Ru3Ir2ZnSi4 (R-3m) by r²SCAN -> calculated density 11.33 g/cm3, energy relative to competing phases 49 meV/atom, atomisation energy per atom 5.88 eV/atom, N(E_F) 0.13 per eV per atom
KGd2H2S2 (R-3m) by r²SCAN -> calculated density 4.92 g/cm3, energy relative to competing phases 30 meV/atom, atomisation energy per atom 4.30 eV/atom, N(E_F) 0.12 per eV per atom
HfO8Zr3 (I-42m) by r²SCAN -> calculated density 7.14 g/cm3, energy relative to competing phases 32 meV/atom, atomisation energy per atom 7.57 eV/atom
Ca6KO8 (P21/m) by r²SCAN -> calculated density 2.97 g/cm3, energy relative to competing phases 47 meV/atom, atomisation energy per atom 5.12 eV/atom
cubic perovskite Cl3CsSn by r²SCAN -> calculated density 3.45 g/cm3, energy relative to competing phases 27 meV/atom, atomisation energy per atom 3.20 eV/atom [lab value: Cl3CsSn (monoclinic, P21/c): density = 3.46 g/cm³ (single crystal, X-ray density)]
Lu8N6Zr7 (R3m) by r²SCAN -> calculated density 9.20 g/cm3, energy relative to competing phases 28 meV/atom, atomisation energy per atom 6.07 eV/atom, N(E_F) 0.46 per eV per atom
CsScTe2 (P-3m1) by r2SCAN+rVV10 -> calculated density 5.04 g/cm3, atomisation energy per atom 3.97 eV/atom
BiLiSr4Te3 (P4/nmm) by r2SCAN+rVV10 -> calculated density 5.07 g/cm3, energy relative to competing phases 15 meV/atom, atomisation energy per atom 3.83 eV/atom
K2O5Si2 (I4/mcm) by r²SCAN -> calculated density 2.04 g/cm3, energy relative to competing phases 95 meV/atom, atomisation energy per atom 5.45 eV/atom [lab value: K2O5Si2 (phase not stated): density = 2.5 g/cm³]
NiMo4S8 (P63mc) by r²SCAN -> calculated density 5.14 g/cm3, energy relative to competing phases 31 meV/atom, atomisation energy per atom 4.78 eV/atom
C37W35 (Cm) by LDA -> calculated density 15.67 g/cm3, energy relative to competing phases 101 meV/atom, N(E_F) 0.14 per eV per atom
Ba2O6PbTe (C2/m) by r2SCAN+rVV10 -> calculated density 7.30 g/cm3, energy relative to competing phases -20 meV/atom, atomisation energy per atom 4.90 eV/atom